r2SCAN predicts that a Pb_{In} center in InTi2 [I4/mmm] (1 in 9) has a N(E) within ~0.4 eV of EF of 0.871 states/eV per atom.
r2SCAN predicts that a neutral V_{Ge} center (next to 1 Ge and 3 Sn) in SnGe [Cm] (36-atom cell) has a N(E) within ~0.4 eV of EF of 0.211 states/eV per atom.
PBEsol predicts that a Li_{Co} center in CoTi [Pm-3m] (1 in 16) has a N(E) within ~0.4 eV of EF of 1.115 states/eV per atom, a spin polarization around the Fermi energy of 13.30 % and a maximum spin magnetic moment on a single atom of 0.785 Bohr magnetons.
MS-PBEl gives Br substituting for Te (next to 2 Mo and 1 Re) in Mo2VReTe8 [Pmm2] (6.25% Br) a N(E) within ~0.4 eV of EF of 0.396 states/eV per atom, a spin polarization around the Fermi energy of -17.14 %, a cell spin magnetic moment of 2.238 Bohr magnetons and a maximum spin magnetic moment on a single atom of 1.096 Bohr magnetons.
HSE06 gives a Ge_{Al} center in Al2Sc6CN [I4/mmm] (1 in 6) a N(E) within ~0.4 eV of EF of 0.311 states/eV per atom.
r2SCAN+SOC gives HfAs [Cmcm] a N(E) within ~0.4 eV of EF of 0.398 states/eV per atom.
HSE06 predicts that a neutral O_{i} center in AlZr4N2 [Cmcm] (28-atom cell) has a N(E) within ~0.4 eV of EF of 0.305 states/eV per atom.
HSE06 gives a W_{Hf} center (3-fold site) in Hf3Sc2N4 [P-3m1] (1 in 12) a N(E) within ~0.4 eV of EF of 0.199 states/eV per atom.
PBEsol gives a Cu_{Ir} center (next to 6 Ir and 6 Ta) in Ir5Ta4 [I4/mmm] (1 in 15) a N(E) within ~0.4 eV of EF of 0.663 states/eV per atom.
MS-B86bl gives a neutral Ba interstitial in Ba2SrPd9 [C2/m] (36-atom cell) a N(E) within ~0.4 eV of EF of 0.580 states/eV per atom.
HSEsol predicts that PtRh3 [I4/mmm] has a N(E) within ~0.4 eV of EF of 1.007 states/eV per atom.
r2SCAN gives a neutral He_{i} center in SnAlLa14 [P4/mmm] (32-atom cell) a N(E) within ~0.4 eV of EF of 1.235 states/eV per atom.